With r²SCAN, we obtain for the (110) facet of orthorhombic SrScCuSeTe2 [No. 63] (7.9 Å thick film) an EA of 3.58 eV.
With PET-OMAD-S (machine-learned potential), we obtain for the (010) facet of orthorhombic HfTi3Ga2 [No. 26] (8.3 Å thick film) a surface formation energy of 2.05 J/m².
Calculations on the (110) facet of tetragonal Ru4NiAl5 [No. 123] (8.4 Å thick film) with r²SCAN yield a work function φ of 4.84 eV.
With r²SCAN, we obtain for a Cl-for-C substitution in tetragonal YRu2Zn2C [No. 123] (sublattice concentration 1/4) a substitutional energy of 0.79 eV.
Calculations on C substituting for Ge in HfTi9Ge6 [P312] (1 in 12) with HSE yield a near-Fermi-level density of states (DOS, window half-width ≈ 0.4 eV) of 0.460 states/eV per atom.
Calculations on monoclinic Sr3IrO6 [No. 12] with MACE-MPA-0 (machine-learned potential) yield a mean atomic volume of 15.3 Å3/atom.
With GGA-PBEsol, we obtain for the (101) surface of Mg2TiAu3 [P4/mmm] (9.1 Å film) a surface formation energy of 1.40 J/m².
Calculations on monoclinic Hf3ZrCo4Zn4 [No. 8] with GGA-PBEsol yield a near-Fermi-level density of states (DOS, window half-width ≈ 0.4 eV) of 0.582 states/eV per atom and a ΔH_mix relative to ZrCoZn (Cmcm) and HfCoZn (Cmcm) of 0.695 meV per atom.